{"formula": "trigonal TaSn4Se10", "sg": "P-3m1", "case": "point defect V_Sn^× (site 2 of 2), 45-atom supercell, elemental reference states", "xc": "r2SCAN+D3(BJ)", "remark": "doubtful: the cells may differ in a second way, such as a distortion that only some of them made, so their differences needn't come from the stated change", "formation energy [eV]": 2.77}
{"formula": "triclinic NaYP2S6", "sg": "P-1", "case": "point defect V_S^× (site 3 of 6), 40-atom supercell, elemental reference states", "xc": "DFT (PBEsol)", "formation energy [eV]": 1.31}